cubic Cs2SiH6 (space group Fm-3m), (110)-oriented surface, 5.9 Å film; r²SCAN; IP: 4.36 eV
HfZrGe2O8 (space group Pm), neutral O vacancy (site 1 of 8), 24-atom cell, from the pure elements; MACE-MPA-0 (machine-learned potential); E_f: 4.08 eV
trigonal V2W (space group P-3m1), (10-10)-oriented surface, 11.0 Å film; GGA-PBEsol; work function: 3.95 eV
orthorhombic CuInHfSe4 (space group Imma), manganese substitutional on copper (Mn_Cu), 1 in 4; GGA-PBEsol (remark: doubtful: the moment doesn't fit the electron count, so bands are partly filled on this k-mesh); total spin moment per cell: 4.905 μB; maximum site-projected spin moment: 3.974 μB
tetragonal SrLa2Ag (space group P4mm), yttrium substitutional on strontium (Y_Sr), 1 in 8; GGA-PBEsol; substitutional energy: 0.10 eV
In4Ga4Se5Te3 (space group Pm), neutral Te-on-Se antisite (site 2 of 5), 32-atom cell, from the pure elements; PBEsol+D3(BJ) (remark: doubtful: it includes the strain energy of another functional's geometry); E_f: 0.39 eV
monoclinic CoCu2 (space group P2/m); SevenNet-0 (machine-learned potential); min. optical phonon freq. at Γ (imag. as negative): 85.81 cm⁻¹
tetragonal WRuCo2 (space group P4/mmm), neutral antisite tungsten on the ruthenium sublattice (W_Ru), 32-atom cell; WC; near-Fermi-level density of states (DOS, window half-width ≈ 0.4 eV): 0.884 states/eV per atom
tetragonal Ca8Y (space group I4/mmm); SevenNet-0 (machine-learned potential); min. optical phonon freq. at Γ (imag. as negative): 75.56 cm⁻¹
cubic MnCu2Ga (space group Fm-3m), (110)-oriented surface, 6.2 Å film; GGA-PBEsol; magnetization M: 0.96 μB/atom
orthorhombic In3P2As (space group Pmn21), (100)-oriented surface, 10.5 Å film; TASK; IP: 5.30 eV
orthorhombic BaSrCdAs2 (space group Cmc21), (100)-oriented surface, 4.5 Å film; r2SCAN+D3(BJ)-ATM; surface energy γ: 0.81 J/m2
tetragonal TaW7 (space group P-4m2), niobium substitutional on tantalum (Nb_Ta), 1 in 4; optB88-vdW; near-Fermi-level density of states (DOS, window half-width ≈ 0.4 eV): 0.526 states/eV per atom
rhombohedral Ti7C3N4 (space group R-3m), zirconium substitutional on titanium (Zr_Ti) (site 2 of 4), 4.76% Zr; HSE; near-Fermi-level density of states (DOS, window half-width ≈ 0.4 eV): 0.249 states/eV per atom
YMn2GeSi, (100) film, about 8 Å thick, with Cr for the outermost Mn; HSE03; theoretical electronic band gap: 0.00 eV
BeCd3S2Te2 (space group R3m), (11-20) surface, 4.2 Å film; HSE12; theoretical min. direct gap: 3.456 eV
Zr6FeSb2 (space group P31m), Hf substituting for Zr (14-fold site), 1 in 18; GGA-PBEsol; near-Fermi-level density of states (DOS, window half-width ≈ 0.4 eV): 0.944 states/eV per atom
NbCrP (space group P-62m); GGA-PBEsol (remark: without LO-TO splitting); highest Γ-point phonon frequency: 446 cm⁻¹
NbPd6Cu (space group P4/mmm), neutral Cu-on-Pd antisite (next to 4 Cu and 8 Pd), 32-atom cell; r2SCAN+rVV10; near-Fermi-level density of states (DOS, window half-width ≈ 0.4 eV): 0.646 states/eV per atom
monoclinic Na2ZnPH (space group P21/m), (010)-oriented surface, 9.9 Å film; DFT-LDA (remark: doubtful: it includes the strain energy of another functional's geometry); surface energy γ: 0.66 J/m2
cubic Li3NbO4 (space group I-43m), gold substitutional on niobium (Au_Nb), 1 in 4; HSE; theoretical maximum gap around the Fermi energy: 3.892 eV; theoretical energy of the lowest unoccupied state relative to the highest occupied state: 3.892 eV
Zr2Rh2Au (space group P4/mbm); HISS; theoretical electronic band gap: 0.00 eV
hexagonal YNi3Si2 (space group P6/mmm); GGA-PBEsol; C33: 332.3 GPa; C44: 94.67 GPa; Poisson's ratio from the Hill-averaged bulk and shear moduli: 0.288; vL (polycrystal): 6.497 km/s; speed of sound (shear waves, polycrystal): 3.543 km/s; θD^el: 493.5 K
Ba2ZnSn (space group Fm-3m), Ca substituting for Ba, 1 in 16; HSE (remark: doubtful); theoretical maximum gap around the Fermi energy: 0.244 eV; theoretical energy of the lowest unoccupied state relative to the highest occupied state: 0.244 eV